Computed values

At the PET-OMat-S (machine-learned potential) level, magnesium boronitride (P4/mmm) (biaxially strained by -1.5% in the (001) plane) shows a strain energy per atom of 3.885 meV atom⁻¹ and an average in-plane stress (tensile positive) of -3.941 GPa.
According to r2SCAN+D3(BJ), K₂NaLiSSe (Pmm2) (biaxially strained by -0.5% in the (100) plane) has a strain energy per atom of 0.215 meV atom⁻¹ and an average in-plane stress (tensile positive) of -0.286 GPa.
According to r2SCAN meta-GGA, YScAu₂Ge₂ (P3m1) (biaxially strained by +1.6% in the (0001) plane) has a strain energy per atom of 7.459 meV atom⁻¹ and an average in-plane stress (tensile positive) of 3.705 GPa.
At the rVV10 level, TeSe₂ (C2) (-2% uniaxial strain parallel to [010]) (remark: doubtful: it relaxed to a cell whose proportions differ from the given one's by over 8%) shows a strain energy per atom of 0.949 meV atom⁻¹ and an axial stress under uniaxial loading (tensile positive) of -0.512 GPa.
According to optPBE-vdW, Ag₂HgGeTe₄ (I-42m) (under biaxial strain of +1.5% in the (100) plane, other dimensions fixed) has a strain energy per atom of 3.451 meV atom⁻¹ and an average in-plane stress (tensile positive) of 1.097 GPa.
According to DFT (PBEsol), Cs₂RbMg₃H₉ (R-3m) ([11-20] axis strained by -3%, remaining dimensions unchanged) has a strain energy per atom of 2.421 meV atom⁻¹ and an axial stress under uniaxial loading (tensile positive) of -1.710 GPa.
At the r2SCAN meta-GGA level, Y2TeSeF2 (C2/m) (-0.5% biaxial strain in the (010) plane) shows a strain energy per atom of 0.500 meV atom⁻¹ and an average in-plane stress (tensile positive) of -0.701 GPa.
At the r2SCAN+D3(BJ) level, CdHgZn₂S₄ (R3m) (-4.5% uniaxial strain parallel to [11-20]) shows a strain energy per atom of 9.193 meV atom⁻¹ and an axial stress under uniaxial loading (tensile positive) of -2.999 GPa.
According to r2SCAN+D3(BJ), bismuth oxytelluride (I4/mmm) (+1% uniaxial strain parallel to [001]) has a strain energy per atom of 0.553 meV atom⁻¹ and an axial stress under uniaxial loading (tensile positive) of 0.886 GPa.
At the r2SCAN meta-GGA level, Mg₂Cd₃Se₅ (I-4m2) (under biaxial strain of +1% in the (001) plane, other dimensions fixed) shows a strain energy per atom of 1.858 meV atom⁻¹ and an average in-plane stress (tensile positive) of 1.043 GPa.
According to rev-vdW-DF2, SrCuTeF (P4/nmm) ([100] axis strained by +2.4%, remaining dimensions unchanged) has a strain energy per atom of 3.609 meV atom⁻¹ and an axial stress under uniaxial loading (tensile positive) of 2.334 GPa.
According to PET-OMat-S+D3(BJ) (machine-learned potential), InAlP₂ (P-4m2) (biaxially strained by +1% in the (001) plane) has a strain energy per atom of 1.429 meV atom⁻¹ and an average in-plane stress (tensile positive) of 1.013 GPa.
According to PET-MAD-S 1.6 (machine-learned potential), Ag2GeS2Te (Cmc21) (+1.5% shear strain between [010] and [001]) has a strain energy per atom of 0.267 meV atom⁻¹ and a tangential stress of 0.193 GPa.
According to PET-MAD-S 1.6 (machine-learned potential), sodium lutetium sulfide (R-3m) (biaxially strained by +1.5% in the (0001) plane) has a strain energy per atom of 3.925 meV atom⁻¹ and an average in-plane stress (tensile positive) of 1.908 GPa.
At the PET-OMAD-S (machine-learned potential) level, RbTaF3 (Pm-3m) (-2.25% biaxial strain in the (001) plane) shows a strain energy per atom of 8.303 meV atom⁻¹ and an average in-plane stress (tensile positive) of -4.199 GPa.
According to r2SCAN meta-GGA, barium silicofluoride (Fm-3m) (under biaxial strain of +4.5% in the (001) plane, other dimensions fixed) (remark: doubtful: two programs disagree under PBEsol) has a strain energy per atom of 26.03 meV atom⁻¹.
According to vdW-DF, 4H-zinc(II) sulfide (P6₃mc) ([0001] axis strained by +1%, remaining dimensions unchanged) has a strain energy per atom of 0.912 meV atom⁻¹ and an axial stress under uniaxial loading (tensile positive) of 1.289 GPa.
At the rVV10 level, 3R-gallium monoselenide (shear strain of +4.5% between the [11-20] and [1-100] directions) shows a strain energy per atom of 5.159 meV atom⁻¹ and a tangential stress of 1.432 GPa.
According to PET-MAD-S 1.6 (machine-learned potential), fcc Ir (Fm-3m) (+1.6% uniaxial strain along [110]) has a strain energy per atom of 5.177 meV atom⁻¹ and an axial stress under uniaxial loading (tensile positive) of 6.924 GPa.
At the DFT (PBEsol) level, In₃GaAlN₅ (R3m) (under biaxial strain of +3% in the (10-10) plane, other dimensions fixed) shows a strain energy per atom of 26.48 meV atom⁻¹ and an average in-plane stress (tensile positive) of 9.709 GPa.
At the r2SCAN+D3(BJ)-ATM level, In3GaAl2N6 (P3m1) (-1.2% biaxial strain in the (0001) plane) shows a strain energy per atom of 3.919 meV atom⁻¹ and an average in-plane stress (tensile positive) of -4.091 GPa.
According to DFT-LDA, AgHg2InS4 (I-42m) (+3% uniaxial strain along [001]) has a strain energy per atom of 1.751 meV atom⁻¹ and an axial stress under uniaxial loading (tensile positive) of 0.834 GPa.
At the r2SCAN+SOC level, Ta₃Pd₂ (I4/mmm) (biaxially strained by -1% in the (001) plane) (remark: doubtful) shows a strain energy per atom of 2.967 meV atom⁻¹.
According to DFT (PBEsol), B₂NP (Pmn2₁) (shear strain of +3.6% between the [100] and [010] directions) has a strain energy per atom of 7.172 meV atom⁻¹ and a tangential stress of 7.458 GPa.